Compound & Space group & System & Functional & Remark & Result \\
\hline
ordered Si₀.₂₅Ge₁.₇₅Mo & Pm, no. 6 & - & r²SCAN & - & electronic DOS in a window of about ±0.4 eV centered on the Fermi energy 0.119 states/eV per atom \\
ordered AlP₀.₂₅As₀.₇₅ & Pmm2, no. 25 & - & GGA-PBEsol & - & longest As bond length in the first coordination shell 2.465 Å \\
Sn₃GeSSe₇ & - & sheet & GGA-PBEsol & doubtful & average electron effective mass 0.35 m₀ \\
SrSc₂ZrO₆ & P4/mmm, no. 123 & - & PBE0 & - & theoretical minimum direct energy gap 3.464 eV \\